Computed values

Calculations on a Hf substitutional on Ti (Hf_Ti) (site 3 of 5) in Ti₅V₃Al₂N₆ in P3m1 (Hf doping level: 20%) with vdW-DF yield a density of states within about 0.4 eV of the Fermi level of 0.528 states/eV per atom.

Calculations on ScNiAl4 in P21/m with DFT (LDA) yield a density of states within about 0.4 eV of the Fermi level of 0.336 states/eV per atom.

With DFT (LDA), we obtain for Ti₂Pt₉Pd in P4/mmm a density of states within about 0.4 eV of the Fermi level of 0.780 states/eV per atom.

With HISS, we obtain for a neutral Ag interstitial (Agᵢ) in Ag₄Zn₂Al in Cmmm (28-atom host supercell) (remark: doubtful: the cells may differ in a second way, such as a distortion that only some of them made, so their differences needn't come from the stated change) a density of states within about 0.4 eV of the Fermi level of 0.212 states/eV per atom.

Calculations on Ti₂AgAl₃ in P3m1 with hybrid DFT (HSE06) yield a density of states within about 0.4 eV of the Fermi level of 0.468 states/eV per atom.

With DFT-PBEsol, we obtain for Y₃Sn₂Ge₂ in Cmcm a density of states within about 0.4 eV of the Fermi level of 0.385 states/eV per atom and an energy of mixing from Y3Ge4 and Y3Sn4 in the Cmcm structure of -2.230 meV/atom.

With optB88-vdW, we obtain for Sr₂MgPd₃Ge₄ in P4̄m2 a density of states within about 0.4 eV of the Fermi level of 0.478 states/eV per atom.

With r²SCAN+rVV10, we obtain for ZrTi3Co2Ni2Ge4 in Pm a density of states within about 0.4 eV of the Fermi level of 0.683 states/eV per atom and an energy of mixing from Zr2CoNiGe2 and Ti2CoNiGe2 in the Pmc21 structure of 12.49 meV/atom.

With DFT-PBEsol, we obtain for a Li substitutional on Cu (Li_Cu) in Sr₂Pt₄CuAl₃ in P4̄m2 (1 of 4 replaced) a density of states within about 0.4 eV of the Fermi level of 0.447 states/eV per atom.

With DFT (r2SCAN), we obtain for a neutral La vacancy (V_La) (site 1 of 7) in La₇RuPt₄ in Cm (36-atom host supercell) a density of states within about 0.4 eV of the Fermi level of 0.740 states/eV per atom.

Calculations on an In substitutional on Sn (In_Sn) (site 2 of 4) in Sn₄S₇Te in Pm (In doping level: 12.5%) with r²SCAN+rVV10 (remark: doubtful: the average over energy may be far from the value at the Fermi level itself, and can even change the other way) yield a density of states within about 0.4 eV of the Fermi level of 0.387 states/eV per atom.

Calculations on neutral antisite Mg on the Ga sublattice (Mg_Ga) in MgPt₂Ga in P6₃/mmc (32-atom host supercell) with r²SCAN+SOC yield a density of states within about 0.4 eV of the Fermi level of 0.390 states/eV per atom.